Formula; Case; Theory; Remark; Result
SF6/Si(100)-(2×1)-H (one H bonded to each dimer atom); 0.85 intact molecules per nm²; r2SCAN+rVV10; at best metastable, as a reacted form is lower in r2SCAN+rVV10; "minimum nonbonded F(ads)···Si(surf) distance 3.63 Å; largest change in d(S–F) from the free to the adsorbed molecule 0.005 Å"
SF6 adsorbed on bare α-quartz SiO2(0001) with siloxane-bridge termination; 0.70 intact molecules per nm²; r2SCAN+rVV10; -; "minimum nonbonded F(ads)···Si(surf) distance 3.28 Å; largest change in d(S–F) from the free to the adsorbed molecule -0.003 Å"
SiMe3F adsorbed on bare CoSi2(111), ending in a Si-Co-Si trilayer; 0.91 intact molecules per nm²; r2SCAN+rVV10; -; minimum nonbonded F(ads)···Si(surf) distance 3.35 Å